First-principles data

| Compound | Space group | experimental value | Theory | Result |
|---|---|---|---|---|
| SnLa₃N | Pm3̄m, no. 221 | - | r2SCAN+rVV10 | ρ 6.92 g/cm3; energy above the lowest-energy combination of other phases -45 meV atom⁻¹; E_coh 5.38 eV atom⁻¹; DOS at E_F 0.62 per eV per atom |
| zinc iodate | Pa3̄, no. 205 | Zn(IO3)2 (phase not stated): density = 5.063 g/cm³ (278 K) | DFT (r2SCAN) | ρ 4.53 g/cm3; energy above the lowest-energy combination of other phases 38 meV atom⁻¹; E_coh 2.92 eV atom⁻¹ |